First-principles data

| Crystal | Symmetry | System | Method | Frequency below which heat is carried (50%) [cm-1] | Frequency below which heat is carried (90%) [cm-1] |
|---|---|---|---|---|---|
| perovskite yttrium scandate | - | at 300 K | DFT-r2SCAN | 69 | 296 |
| CrAsS3 | Pnma, #62 | at 300 K | r²SCAN+rVV10 | 84 | 157 |
| Ca3Zn2P4 | C2/m | at 600 K | DFT-r2SCAN | 66 | 168 |
| hcp Hf | P63/mmc | at 300 K | DFT-r2SCAN | 94 | 121 |